{"formula": "CdHgSTe", "sg": "R3m", "case": "-1.2% biaxial strain in the (10-10) plane", "xc": "Stillinger-Weber (force field)", "energy difference ΔE with respect to the unstrained lattice [meV/atom]": 2.181, "average in-plane stress (tensile positive) [GPa]": -1.012}
{"formula": "Mo2W2Se7S", "sg": "Cm", "case": "-1.5% uniaxial strain along [001], other dimensions held", "xc": "r²SCAN+D3(BJ)", "energy difference ΔE with respect to the unstrained lattice [meV/atom]": 2.933, "longitudinal stress in uniaxial tension (+) or compression (−) [GPa]": -3.154}